Formula; Space group; observed; Theory; Remark; Result
monoclinic BiSbI2; C2/m; -; r2SCAN+rVV10; -; "hole mass in the heaviest direction 0.95 mₑ; holes' distance to the next band at their edge 0.66 eV; electrons' least distance to the next band, among the states near their edge 0.23 eV; holes' least distance to the next band, among the states near their edge 0.53 eV; mean mass of the heavier carrier 0.56 mₑ"
orthorhombic Sr3Mg5BeN6 (strontium magnesium beryllium nitride); Cmc2_1; -; r2SCAN+rVV10; -; "hole mass in the heaviest direction 3.82 mₑ; holes' distance to the next band at their edge 0.14 eV; electrons' least distance to the next band, among the states near their edge 1.16 eV; holes' least distance to the next band, among the states near their edge 0.00 eV; distance from the electrons' edge to the other spin's 0.00 eV; distance from the holes' edge to the other spin's 0.00 eV"
Zn2GeSiAs4; I-4; -; r2SCAN+rVV10; -; "hole mass in the heaviest direction 0.37 mₑ; holes' distance to the next band at their edge 0.08 eV; electrons' least distance to the next band, among the states near their edge 0.56 eV; holes' least distance to the next band, among the states near their edge 0.01 eV; mean mass of the heavier carrier 0.35 mₑ"
In3AsSe3; P63mc; -; r2SCAN+rVV10; -; "hole mass in the heaviest direction 2.78 mₑ; holes' distance to the next band at their edge 0.26 eV; electrons' least distance to the next band, among the states near their edge 0.56 eV; holes' least distance to the next band, among the states near their edge 0.14 eV"
orthorhombic BaPb2S3 (barium lead sulfide); Immm; -; r2SCAN+rVV10; -; "hole mass in the heaviest direction 0.61 mₑ; holes' distance to the next band at their edge 0.62 eV; electrons' least distance to the next band, among the states near their edge 0.09 eV; holes' least distance to the next band, among the states near their edge 0.52 eV; distance from the electrons' edge to the other spin's 0.00 eV; distance from the holes' edge to the other spin's 0.00 eV"
orthorhombic HgLiSeBr; Pmm2; -; a calculation of effective masses (r2SCAN on HSE06's structure, without spin-orbit coupling); or more; hole mass in the heaviest direction 50 mₑ
alpha-SnS; -; hole mass 0.95 m_e (orthorhombic, density-of-states); r2SCAN+rVV10; -; "hole mass in the heaviest direction 3.65 mₑ; holes' distance to the next band at their edge 0.21 eV; electrons' least distance to the next band, among the states near their edge 0.72 eV; holes' least distance to the next band, among the states near their edge 0.00 eV; mean mass of the heavier carrier 0.48 mₑ"
tetragonal PbLa2Se4 (lead lanthanum selenide); I-42d; -; r2SCAN+rVV10; -; "hole mass in the heaviest direction 5.75 mₑ; holes' distance to the next band at their edge 0.17 eV; electrons' least distance to the next band, among the states near their edge 0.40 eV; holes' least distance to the next band, among the states near their edge 0.00 eV; distance from the electrons' edge to the other spin's 0.00 eV; distance from the holes' edge to the other spin's 0.00 eV"
chalcopyrite ZnSiP2; -; hole mass 0.4 m_e; r2SCAN+rVV10; -; "hole mass in the heaviest direction 0.48 mₑ; holes' distance to the next band at their edge 0.13 eV; electrons' least distance to the next band, among the states near their edge 0.29 eV; holes' least distance to the next band, among the states near their edge 0.06 eV"
monoclinic LiZn2O4B; Pc; -; DFT-r2SCAN; -; "hole mass in the heaviest direction 9.40 mₑ; holes' distance to the next band at their edge 0.29 eV; electrons' least distance to the next band, among the states near their edge 3.32 eV; holes' least distance to the next band, among the states near their edge 0.22 eV; distance from the electrons' edge to the other spin's 0.00 eV; distance from the holes' edge to the other spin's 0.00 eV"
CdSb; Pbca; hole mass 0.1 m_e (300 K); r2SCAN+rVV10; -; "hole mass in the heaviest direction 0.56 mₑ; holes' distance to the next band at their edge 0.26 eV; electrons' least distance to the next band, among the states near their edge 0.28 eV; holes' least distance to the next band, among the states near their edge 0.00 eV; mean mass of the heavier carrier 0.23 mₑ; contrast between the electrons' and the holes' directions 4.0"
cubic BaO (barium oxide); F-43m; -; DFT-r2SCAN; -; "hole mass in the heaviest direction 2.37 mₑ; holes' distance to the next band at their edge 0.00 eV; electrons' least distance to the next band, among the states near their edge 4.36 eV; holes' least distance to the next band, among the states near their edge 0.00 eV; distance from the electrons' edge to the other spin's 0.00 eV; distance from the holes' edge to the other spin's 0.00 eV"